DFT results

compound  space group  system  theory  remark  work function Φ [eV]  experiment
TaNbN (1 0 0) surface  P4/nmm, No. 129  7.8 Å slab  DFT-PBEsol  -  3.73  -
Hf3Zr2TiN6 (1 0 0) surface  C2/m, No. 12  4.7 Å slab  DFT-PBEsol  -  3.40  -
C54 TiGe2  Fddd  (001) surface, 13.2 Å film  DFT-r2SCAN  -  4.17  -
Fe2Ni3  -  (001) film, about 13 Å thick ({110} on the underlying cubic axes)  DFT-PBE  -  4.44  -
MnP-type nickel monosilicide (0 0 1) surface  Pnma, No. 62  10.9 Å slab  vdW-DF-C09  -  4.33  NiSi (Pnma): work function 4.84 eV (approximate value)
ordered Mo0.25W0.75Te2  -  isolated sheet  revPBE  -  4.41  -
Hf3Sb2S3 (10-10) surface  P-62m, No. 189  12.5 Å slab  DFT-PBEsol  -  4.41  -
AgGaSeTe (0 1 0) surface  Cm, No. 8  4.0 Å slab  optB88-vdW  doubtful: the cells may differ in a second way, such as a distortion that only some of them made, so their differences needn't come from the stated change  4.44  -
VSSe  P63mc  sheet, 2 layers  PW91  doubtful  5.53  -
β-tin Si  I41/amd  (001) surface, 4.0 Å film  DFT (LDA)  -  4.24  Si (Fd-3m): work function 4.85 eV (single crystal, (001) face, 2x1 reconstructed clean surface)
ZnIn2  I4/mcm  (101) surface, 10.8 Å film  DFT (LDA)  -  4.22  -
W2Re  -  (001) film, about 13 Å thick ({110} on the underlying cubic axes)  DFT-r2SCAN  -  4.97  -
diplatinum silicide (0 1 0) surface  Pnma, No. 62  5.5 Å slab  WC  -  4.97  Pt2Si (I4/mmm): work function 5.6 eV (approximate mid-value of reported values)
ordered Zr0.5Ti0.5Se2  P2/m, No. 10  isolated sheet, 4 monolayers  DFT (LDA)  -  5.64  -
tungsten mononitride (10-10) surface  P6_3mc, No. 186  7.5 Å slab  RPBE  -  4.21  WN (phase not stated): work function 5 eV (capacitor top electrode material)
GeSSe  -  neutral V_Ge in a sheet, with -1% equibiaxial in-plane strain applied to a 36-atom cell  DFT-HSE06  -  5.45  -
Fe3SSe2  P3m1, No. 156  isolated sheet, layer count 1  PBE+D3(BJ)  doubtful  4.64  -
Mn3Sn (0001) surface  P6_3/mmc, No. 194  4.2 Å slab  RPBE  -  4.07  -
Ga2AlSbAs2  Imm2  (100) surface, 6.2 Å film  DFT-PBEsol  doubtful  4.82  -
bct indium (0 0 1) surface  -  18.0 Å slab  DFT-PBE  -  3.96  In (I4/mmm): work function 4.09 eV (polycrystal, photoelectric effect)
C2Si (11-20) surface  P3m1, No. 156  7.3 Å slab  HSE03  -  4.77  -
FePd3  Pmmm  (110) surface, 6.7 Å film  DFT-PBE  -  4.97  -
rock-salt aluminum arsenide (0 0 1) surface  Fm-3m, No. 225  15.8 Å slab  MS2  -  4.74  -
NaTiAsCl  R3m  (11-20) surface, 3.5 Å film  DFT (LDA)  -  3.69  -